First-principles data

| compound | symmetry | case | functional | remark | result |
|---|---|---|---|---|---|
| Y$_3$SbO$_6$ | R$\bar{3}$ | - | DFT-PBEsol | doubtful | hole effective mass (harmonic mean over directions) 2.100 m0 |
| ordered CuI$_{0.25}$Cl$_{0.75}$ | P$\bar{4}$3m | - | DFT-PBEsol | - | hole effective mass (harmonic mean over directions) 0.572 m0; polycrystalline shear modulus in the Voigt-Reuss-Hill approximation 12.44 GPa; modulus of elasticity (Hill average) 34.86 GPa; highest Γ-point phonon frequency of the simulation cell 236.4 cm-1; formation energy referenced to the F$\bar{4}$3m phases of CuI and CuCl 17.28 meV/atom; polycrystalline Poisson's ratio ν (Hill average) 0.401 |
| RbCdInBr$_6$ | P312 | - | DFT (LDA) | doubtful: it relaxed to a cell whose proportions differ from the given one's by over 8% | hole effective mass (harmonic mean over directions) 3.517 m0; polycrystalline shear modulus in the Voigt-Reuss-Hill approximation 5.78 GPa; modulus of elasticity (Hill average) 16.24 GPa; elastic stiffness constant C$_{11}$ 47.84 GPa; elastic stiffness constant C$_{12}$ 31.05 GPa; elastic stiffness constant C$_{13}$ 19.27 GPa |
| MgZnSi2Sb2As2 | C2 | - | mBEEF | - | hole effective mass (harmonic mean over directions) 0.239 m0 |
| At$_2$Br | C2 | two-dimensional crystal, number of layers: 4 | DFT (LDA) | - | hole effective mass (harmonic mean over directions) 0.767 m0 |
| Al4Se3S3 | Cm | - | r²SCAN+D3(BJ) | - | hole effective mass (harmonic mean over directions) 0.838 m0; polycrystalline shear modulus in the Voigt-Reuss-Hill approximation 22.85 GPa; modulus of elasticity (Hill average) 57.83 GPa; formation energy referenced to the Cmc21 phases of Al$_2$S$_3$ and Al$_2$Se$_3$ 13.85 meV/atom; polycrystalline Poisson's ratio ν (Hill average) 0.266 |
| Hf$_3$Zr$_2$S$_5$Se$_5$ | Cm | two-dimensional crystal, number of layers: 1 | r²SCAN+D3(BJ) | - | hole effective mass (harmonic mean over directions) 0.223 m0 |
| Ca$_2$ScBiO$_6$ | P2$_1$/c | - | DFT (r2SCAN) | doubtful | hole effective mass (harmonic mean over directions) 1.959 m0 |
| SrAu$_2$SiTe$_3$Se | P1 | - | DFT (LDA) | - | hole effective mass (harmonic mean over directions) 0.564 m0 |
| ZnPb$_2$SnSe$_2$S$_2$ | P2$_1$/m | - | AM05 | - | hole effective mass (harmonic mean over directions) 0.186 m0 |
| Sn$_3$S$_4$Se$_2$ | R3 | two-dimensional crystal, number of layers: 1 | MS-PBEl | - | hole effective mass (harmonic mean over directions) 0.572 m0 |
| ordered In$_{0.5}$Ga$_{0.5}$F$_3$ | R$\bar{3}$ | - | GAM | doubtful | hole effective mass (harmonic mean over directions) 3.881 m0 |
| NaSr4Ta3O12 | Im-3m | - | DFT (r2SCAN) | doubtful | hole effective mass (harmonic mean over directions) 2.712 m0 |
| NbCl$_3$Br | C2/m | - | OFR2 | doubtful | hole effective mass (harmonic mean over directions) 8.259 m0 |
| BaSrPBr | R3m | - | DFT (r2SCAN) | doubtful | hole effective mass (harmonic mean over directions) 1.759 m0 |
| GeSeS | Pc | - | r²SCAN+D3(BJ) | - | hole effective mass (harmonic mean over directions) 0.547 m0 |
| W$_2$Mo$_2$S$_2$Te$_5$Se | Cm | - | rev-vdW-DF2 | - | hole effective mass (harmonic mean over directions) 1.369 m0; formation energy referenced to the Pm phases of WMoSSe$_3$ and WMoSTe$_3$ 2.284 meV/atom |
| Sn$_3$GeRuP$_4$ | P1 | - | MS-PBEl | - | hole effective mass (harmonic mean over directions) 1.043 m0 |
| Zn2ZrF8 | C2/m | - | SCAN+rVV10 | doubtful | hole effective mass (harmonic mean over directions) 2.531 m0 |
| RbMgAuTe2 | Cmme | - | DFT (r2SCAN) | doubtful | hole effective mass (harmonic mean over directions) 0.639 m0 |
| BaSrCdAs$_2$ | Cmc2$_1$ | - | TM | - | hole effective mass (harmonic mean over directions) 0.277 m0 |
| Be$_2$Zn$_3$SSe$_4$ | I$\bar{4}$m2 | - | DFT-PBEsol | - | hole effective mass (harmonic mean over directions) 0.340 m0; polycrystalline shear modulus in the Voigt-Reuss-Hill approximation 36.53 GPa; modulus of elasticity (Hill average) 93.99 GPa; elastic stiffness constant C$_{11}$ 128.1 GPa; elastic stiffness constant C$_{12}$ 32.93 GPa |
| ordered Cs$_{0.25}$Rb$_{0.75}$Au | R$\bar{3}$m | - | optPBE-vdW | - | hole effective mass (harmonic mean over directions) 0.229 m0 |
| Bi$_3$AsSe$_3$O$_4$ | Amm2 | - | DFT (r2SCAN) | doubtful | hole effective mass (harmonic mean over directions) 0.478 m0 |